Simulation summary

gaseous PF5, name: phosphorus pentafluoride | binary-encounter-Bethe (BEB) theory on G0W0 levels//ωB97X-D3(BJ) (remark: not checked against measurements) | 500 eV total electron ionisation (EI) cross-section 4.94 Å² | 1000 eV total electron ionisation (EI) cross-section 3.17 Å²
hydroxyl-covered monoclinic ZrO2(001) with a bridging OH density of 7.5 × 10¹⁴ cm⁻², O atom (in C9H21O3Ti; bonded to C and Ti, and to Zr of the surface) of the adsorbed product of the step O-H* + Ti(OiPr)4 → O-Ti(OiPr)3* + iPrOH, coverage 0.93 × 10¹⁴ cm⁻² | r²SCAN ΔSCF on r²SCAN+rVV10 geometries (remark: not checked against measurements; the product may have lower forms) | ΔEB(O 1s) relative to O bonded to C and Ti in the free TTIP molecule -0.17 eV | initial-state part of the O 1s shift (relative to O bonded to C and Ti in gaseous Ti(OiPr)4) 0.91 eV | final-state (screening) part of the O 1s shift (relative to O bonded to C and Ti in gaseous Ti(OiPr)4) -1.08 eV
gas-phase dissociative ionization e⁻ + V(NtBu)Br3 → V(NtBu)Br2⁺ + Br + 2 e⁻ | r²SCAN-D4//ωB97X-D3(BJ) (remark: not checked against measurements) | thermochemical threshold at 0 K 11.30 eV
O3 on α-Al2O3(0001) after chlorination, with terminal Cl at 5.1/nm² and bridging OH at 5.1/nm², adsorbed without dissociation, 0.73/nm² | r²SCAN+rVV10 | net charge of the adsorbed species by Bader partitioning -0.06 e | vacuum energy level shift on adsorption -0.28 eV
Si vacancy on the Si-terminated (112) surface of C11b MoSi2, surface atoms repositioned to the most stable arrangement identified in the cell of the ideal termination | PBEsol + transition-state theory with r²SCAN vibrations (remark: the same calculation in r2SCAN missed its lab check on pure metals' adatoms; may depend on the cell's size; this form of the face wouldn't be stable in equilibrium; may not be converged with the cell's size) | base-10 logarithm of the surface mass-transport coefficient δD in cm³ s⁻¹ across [11-1] at 100 °C, stoichiometric material -24.6 | base-10 logarithm of the surface mass-transport coefficient δD in cm³ s⁻¹ across [11-1] at 300 °C, stoichiometric material -19.5 | base-10 logarithm of the surface mass-transport coefficient δD in cm³ s⁻¹ across [11-1] at 400 °C, stoichiometric material -18.1
reaction Ti(C6H6)2(g) + 14 H2(g) + 2 SiH4(g) → TiSi2(s) + 12 CH4(g) | r²SCAN+rVV10//rev-vdW-DF2 (remark: this method missed its lab check, putting depositions too far uphill) | ΔE_rxn (electronic) -16.35 eV | Gibbs reaction energy at 200 °C, all gases at 1 bar each -11.32 eV | Gibbs reaction energy at 300 °C, all gases at 1 bar each -10.83 eV | Gibbs reaction energy at 400 °C, all gases at 1 bar each -10.28 eV
reaction Ni(EtCp)* + O* → Ni(cyclo[C(CHCH3)CHCHCHCH])* + OH* on Ni(111) | harmonic transition-state theory on r²SCAN+rVV10//rev-vdW-DF2 (remark: the same calculation in rev-vdW-DF2 missed its lab check on barriers; an adsorbate's ring lies on the surface, and has nearly left its metal; the barrier may be too low, as DFT didn't follow the whole path) | 300 °C reverse rate constant per site at unit coverages, log10(k/s⁻¹) 7.3
antiferrodistortive SrTiO3, mercury-on-titanium substitution (HgTi), charge -1, spin 1/2, about C1 symmetry, nucleus: Ti with 6 O at 1.87 to 2.08 Å, 3.93 Å from the atom with the most spin | PBEsol on HSE06 geometries (remark: this charge is never the stable one; some of the distortion may be the host's own) | ⁴⁷Ti isotropic hyperfine coupling constant -5.77 MHz | dipolar hyperfine constant T for ⁴⁷Ti (A∥ = a_iso + 2T) -1.56 MHz | ⁴⁷Ti quadrupolar coupling constant -19.5 MHz | net spin within the atom's Voronoi cell 0.015 electrons